{"formula": "AlB2-type TiB2", "sg": "P6/mmm", "case": "r2SCAN structure", "xc": "LAK + Boltzmann transport with a constant mean free path", "remark": "the same calculation in r2SCAN missed its lab check", "apparent carrier density from the size of the mean Hall coefficient at 295 K [×10²² cm⁻³]": 0.339, "Hall mobility at 295 K per nm of mean free path [cm²/(V s)]": 8.43}
{"formula": "*CH3CNCH3 → *CH3NCCH2 + *H on the Al/Sc-terminated Al3Sc(111) facet", "xc": "optB88-vdW//rev-vdW-DF2", "remark": "not checked against measurements", "reaction energy (each species adsorbed separately) [eV]": 0.02}